Simulation summary

According to r2SCAN meta-GGA, Ag₂MnGeSe₄ [I4̄2m] has a calculated density of 5.360 g/cc, an average distance from each atom to its closest neighbor of 2.472 angstrom, an a of 5.773 angstrom, a lattice parameter c of 12.26 angstrom and an average nearest-neighbor distance at the 4-coordinate Ag site of 2.635 angstrom.
According to r2SCAN meta-GGA, TaMoN₂ [Pmm2] has a calculated density of 12.08 g/cc, an average distance from each atom to its closest neighbor of 2.196 angstrom, an a of 2.866 angstrom, a length of lattice vector b of 2.907 angstrom, a lattice parameter c of 5.032 angstrom and an average nearest-neighbor distance at the 6-coordinate Ta site of 2.198 angstrom.